| crystal | case | theory | remark | result |
|---|---|---|---|---|
| Ge(111), with one H on each top Ge atom | etch step (*Ge)Ge(OH)3 + HF(g) → *GeH + GeF(OH)3(g) (HF breaking the last Ge-Ge back bond), 1.25 nm² cell | r²SCAN+rVV10 | - | Ge-F distance at the transition state (a bond that the reaction forms) 2.10 Å; Ge-H distance at the transition state (a bond that the reaction forms) 1.76 Å; scissile F–H bond length in the transition structure 1.36 angstrom; TS bond distance of the Ge–Ge bond cleaved in the reaction 2.80 angstrom; lower limit of the transition-state imaginary vibrational frequency 843 cm-1 |
| amorphous In-Ga-Zn-O (In:Ga:Zn = 1:3:6) | Zn atom (with a share of the trapped electrons; neighbours O at 1.94, 1.94 and 2.37 Å; nearest metal Ga at 2.36 Å; 1.82 Å from the defect) at an O vacancy with one H 4.0 Å away (charge -1; as H on metal; the missing O was bonded to 2 Ga and 2 Zn; the metals nearest to the vacant site are Ga at 1.3 Å, Zn at 1.8 Å, Zn at 2.0 Å, Zn at 3.1 Å and Ga at 3.6 Å) | LAK on r²SCAN geometries | such values missed their lab check; a learned potential made the glass; metals trap two of the electrons, and in HSE06 such forms are almost never as stable as charge +1; includes a lasting rearrangement of the glass | ⁶⁷Zn NMR quadrupolar coupling parameter C_Q 39.7 MHz; quadrupolar asymmetry parameter η_Q 0.64 |
| Cr monomer on Re(0001) | - | r²SCAN+rVV10 | this method missed its lab check on metal adatoms; functionals disagree on its spin | adatom adsorption energy, E_ads = E(slab+atom) − E(slab) − E(atom) -3.031 eV |
| single interstitial Li atom in a-MoN | relaxation started from the biggest holes in the network, averaged over sites | r2SCAN meta-GGA | a learned potential made the glass | Bader effective charge of Li at its stable site, positive for electron loss 0.87 e; QTAIM atomic volume of Li at the equilibrium position 2.9 Å3; μ(Li) at the equilibrium site 0 Bohr magnetons; separation of the lithium atom from its closest neighbor in the relaxed state 1.99 angstrom |